We ran GGA-PBEsol on Ge2 Hf1 O8 Si1 in Immm and found that its mass per unit volume is 6.750 g/cm3, its mean NN distance is 1.853 angstrom, its a-axis length is 5.872 angstrom, its unit-cell parameter b is 6.237 angstrom, its unit cell dimension c is 6.446 angstrom and its mean interatomic distance between germanium and its 6 nearest neighbouring atoms is 1.914 angstrom. When S1 Si1 Te1 in C2 is calculated with r2SCAN+D3(BJ), the mass per unit volume is 3.418 g/cm3, the mean NN distance is 2.265 angstrom, the mean interatomic distance between sulfur and its 2 nearest neighbouring atoms is 2.147 angstrom and the mean interatomic distance between tellurium and its 2 nearest neighbouring atoms is 2.501 angstrom. When Mg5 S3 Se1 Te1 in Cm is calculated with HSE06, the mass per unit volume is 3.564 g/cm3, the mean NN distance is 2.565 angstrom, the a-axis length is 12.03 angstrom, the unit-cell parameter b is 5.438 angstrom, the unit cell dimension c is 8.523 angstrom and the conventional unit-cell parameter β is 134.8 deg. When Ge1 S1 Sn1 Te3 in P1 is calculated with GGA-PBEsol, the mass per unit volume is 5.316 g/cm3, the mean NN distance is 2.472 angstrom, the a-axis length is 5.624 angstrom, the unit-cell parameter b is 6.006 angstrom, the unit cell dimension c is 6.716 angstrom and the mean interatomic distance between sulfur and its 2 nearest neighbouring atoms is 2.346 angstrom. When Po1 S3 Sr4 in Pm-3m is calculated with r²SCAN, the mass per unit volume is 4.385 g/cm3, the mean NN distance is 3.143 angstrom, the a-axis length is 6.285 angstrom, the mean interatomic distance between polonium and its 6 nearest neighbouring atoms is 3.143 angstrom and the mean interatomic distance between sulfur and its 6 nearest neighbouring atoms is 3.143 angstrom. We ran r²SCAN on Pd2Cd3In3 in Amm2 and found that its mass per unit volume is 8.928 g/cm3, its mean NN distance is 2.793 angstrom, its a-axis length is 8.893 angstrom, its unit-cell parameter b is 3.795 angstrom, its unit cell dimension c is 9.859 angstrom and its mean interatomic distance between indium and its 3 nearest neighbouring atoms is 2.807 angstrom. When TiZr2Ga2 in P4/mbm is calculated with r²SCAN, the mass per unit volume is 6.467 g/cm3, the mean NN distance is 2.655 angstrom, the a-axis length is 7.062 angstrom, the unit cell dimension c is 3.808 angstrom and the mean interatomic distance between titanium and its 4 nearest neighbouring atoms is 2.791 angstrom. We ran r²SCAN on Ca4 Ir4 La3 Y1 Zn4 in C2 and found that its mass per unit volume is 7.291 g/cm3, its mean NN distance is 2.790 angstrom, its a-axis length is 9.224 angstrom, its unit-cell parameter b is 11.31 angstrom, its unit cell dimension c is 8.286 angstrom and its conventional unit-cell parameter β is 116.7 deg. We ran r²SCAN on Lu2PdPtSi2 in Pc and found that its mass per unit volume is 10.18 g/cm3, its mean NN distance is 2.584 angstrom, its a-axis length is 5.685 angstrom, its unit-cell parameter b is 5.685 angstrom, its unit cell dimension c is 7.688 angstrom and its conventional unit-cell parameter β is 111.7 deg. When Cd1 Mg1 O5 Zn3 in P1 is calculated with r²SCAN, the mass per unit volume is 5.426 g/cm3, the mean NN distance is 1.991 angstrom, the a-axis length is 4.682 angstrom, the unit-cell parameter b is 5.690 angstrom, the unit cell dimension c is 5.705 angstrom and the mean interatomic distance between zinc and its 4 nearest neighbouring atoms is 1.982 angstrom. When H6 K2 Li1 Rh1 in Fm-3m is calculated with GGA-PBEsol, the mass per unit volume is 2.776 g/cm3, the mean NN distance is 1.945 angstrom, the a-axis length is 7.744 angstrom and the mean interatomic distance between potassium and its 12 nearest neighbouring atoms is 2.750 angstrom. When Li4 O5 S1 Sn2 in Cm is calculated with GGA-PBEsol, the mass per unit volume is 3.930 g/cm3, the mean NN distance is 1.988 angstrom, the a-axis length is 5.754 angstrom, the unit-cell parameter b is 10.35 angstrom, the unit cell dimension c is 5.355 angstrom and the conventional unit-cell parameter β is 90.37 deg. We ran GGA-PBEsol on Cs5 Na3 Te8 in Cm and found that its mass per unit volume is 4.554 g/cm3, its mean NN distance is 3.266 angstrom, its a-axis length is 13.17 angstrom, its unit-cell parameter b is 9.831 angstrom, its unit cell dimension c is 9.883 angstrom and its conventional unit-cell parameter β is 90.01 deg. When B2 Ga1 N3 in Amm2 is calculated with r2SCAN+rVV10, the mass per unit volume is 3.657 g/cm3, the mean NN distance is 1.518 angstrom, the a-axis length is 6.300 angstrom, the unit-cell parameter b is 8.164 angstrom, the unit cell dimension c is 4.710 angstrom and the mean interatomic distance between boron and its 3 nearest neighbouring atoms is 1.460 angstrom. When Co1 Mn4 Pt1 in P2_1/m is calculated with GGA-PBEsol (remark: doubtful), the mass per unit volume is 11.22 g/cm3, the mean NN distance is 2.477 angstrom, the a-axis length is 4.407 angstrom, the unit-cell parameter b is 5.108 angstrom, the unit cell dimension c is 6.230 angstrom and the conventional unit-cell parameter β is 90.80 deg. When La1 O3 Y1 in Pmn2_1 is calculated with HSE06, the mass per unit volume is 6.420 g/cm3, the mean NN distance is 2.303 angstrom, the a-axis length is 3.440 angstrom, the unit-cell parameter b is 6.134 angstrom, the unit cell dimension c is 13.52 angstrom and the mean interatomic distance between yttrium and its 7 nearest neighbouring atoms is 2.440 angstrom. We ran GGA-PBEsol on Au1 Cu1 Pd6 V1 in Cm and found that its mass per unit volume is 12.28 g/cm3, its mean NN distance is 2.616 angstrom, its a-axis length is 8.552 angstrom, its unit-cell parameter b is 3.879 angstrom, its unit cell dimension c is 8.112 angstrom and its conventional unit-cell parameter β is 107.3 deg. When Al4 Co1 Cu7 Mn4 in P-43m is calculated with GGA-PBEsol, the mass per unit volume is 7.016 g/cm3, the mean NN distance is 2.501 angstrom, the a-axis length is 5.816 angstrom, the mean interatomic distance between cobalt and its 8 nearest neighbouring atoms is 2.487 angstrom and the mean interatomic distance between copper and its 8 nearest neighbouring atoms is 2.523 angstrom. We ran r²SCAN on Al18 Ni3 Ta2 Ti1 in C2 and found that its mass per unit volume is 4.986 g/cm3, its mean NN distance is 2.649 angstrom, its a-axis length is 8.858 angstrom, its unit-cell parameter b is 11.77 angstrom, its unit cell dimension c is 7.566 angstrom and its conventional unit-cell parameter β is 115.2 deg. We ran r²SCAN on Co1 Cr16 Ni1 in C2/m (remark: doubtful) and found that its mass per unit volume is 7.737 g/cm3, its mean NN distance is 2.435 angstrom, its a-axis length is 8.946 angstrom, its unit-cell parameter b is 8.486 angstrom, its unit cell dimension c is 5.660 angstrom and its conventional unit-cell parameter β is 108.5 deg. When Y4Cu3AgSe8 in P3m1 is calculated with HSE06, the mass per unit volume is 5.533 g/cm3, the mean NN distance is 2.561 angstrom, the a-axis length is 8.250 angstrom, the unit cell dimension c is 6.547 angstrom, the mean interatomic distance between copper and its 4 nearest neighbouring atoms is 2.489 angstrom and the mean interatomic distance between silver and its 4 nearest neighbouring atoms is 2.640 angstrom. When Cd1 Hg5 O6 in P-1 is calculated with r2SCAN+D3(BJ), the mass per unit volume is 10.79 g/cm3, the mean NN distance is 2.084 angstrom, the a-axis length is 6.005 angstrom, the unit-cell parameter b is 6.069 angstrom, the unit cell dimension c is 6.463 angstrom and the mean interatomic distance between mercury and its 2 nearest neighbouring atoms is 2.079 angstrom. When Ag1 Au1 Sn8 in P2/c is calculated with r²SCAN, the mass per unit volume is 8.118 g/cm3, the mean NN distance is 2.900 angstrom, the a-axis length is 6.872 angstrom, the unit-cell parameter b is 13.00 angstrom, the unit cell dimension c is 6.516 angstrom and the conventional unit-cell parameter β is 118.1 deg. We ran r²SCAN on Mn1 Se3 Sn4 Te2 in Cm and found that its mass per unit volume is 6.005 g/cm3, its mean NN distance is 2.857 angstrom, its a-axis length is 13.58 angstrom, its unit-cell parameter b is 6.091 angstrom, its unit cell dimension c is 9.562 angstrom and its conventional unit-cell parameter β is 134.4 deg. We ran r²SCAN on Cd1 Ga4 In3 Zn4 in I4mm and found that its mass per unit volume is 7.139 g/cm3, its mean NN distance is 2.691 angstrom, its a-axis length is 5.706 angstrom, its unit cell dimension c is 14.25 angstrom, its mean interatomic distance between indium and its 5 nearest neighbouring atoms is 2.944 angstrom and its mean interatomic distance between cadmium and its 5 nearest neighbouring atoms is 2.952 angstrom. When Al1 Co3 Cu2 Ni6 in Immm is calculated with GGA-PBEsol, the mass per unit volume is 8.829 g/cm3, the mean NN distance is 2.459 angstrom, the a-axis length is 3.510 angstrom, the unit-cell parameter b is 6.964 angstrom, the unit cell dimension c is 10.51 angstrom and the mean interatomic distance between copper and its 12 nearest neighbouring atoms is 2.470 angstrom. When Ag5 Ni1 Pt3 in Imm2 is calculated with r²SCAN, the mass per unit volume is 13.79 g/cm3, the mean NN distance is 2.709 angstrom, the a-axis length is 3.928 angstrom, the unit-cell parameter b is 8.498 angstrom, the unit cell dimension c is 8.539 angstrom and the mean interatomic distance between nickel and its 12 nearest neighbouring atoms is 2.782 angstrom. When Al8 Co1 Cu2 Ni2 Pt3 in I4mm is calculated with r²SCAN, the mass per unit volume is 8.769 g/cm3, the mean NN distance is 2.528 angstrom, the a-axis length is 4.153 angstrom, the unit cell dimension c is 24.25 angstrom, the mean interatomic distance between cobalt and its 8 nearest neighbouring atoms is 2.571 angstrom and the mean interatomic distance between platinum and its 8 nearest neighbouring atoms is 2.631 angstrom. When Pb3SnO in Pm-3m is calculated with r²SCAN, the mass per unit volume is 9.761 g/cm3, the mean NN distance is 2.733 angstrom, the a-axis length is 5.048 angstrom and the mean interatomic distance between lead and its 2 nearest neighbouring atoms is 2.524 angstrom. When Ag1 As4 Ba4 Cu2 Li1 in Cm is calculated with HSE06, the mass per unit volume is 4.908 g/cm3, the mean NN distance is 2.671 angstrom, the a-axis length is 15.26 angstrom, the unit-cell parameter b is 4.865 angstrom, the unit cell dimension c is 9.943 angstrom and the conventional unit-cell parameter β is 90.08 deg. We ran GGA-PBEsol on Co10 Ta5 V1 in Immm and found that its mass per unit volume is 12.89 g/cm3, its mean NN distance is 2.453 angstrom, its a-axis length is 6.727 angstrom, its unit-cell parameter b is 7.687 angstrom, its unit cell dimension c is 7.697 angstrom and its mean interatomic distance between vanadium and its 12 nearest neighbouring atoms is 2.601 angstrom. We ran r²SCAN on Au4 Pt4 Ti1 in Cm and found that its mass per unit volume is 18.42 g/cm3, its mean NN distance is 2.736 angstrom, its a-axis length is 12.15 angstrom, its unit-cell parameter b is 3.941 angstrom, its unit cell dimension c is 8.577 angstrom and its conventional unit-cell parameter β is 134.8 deg.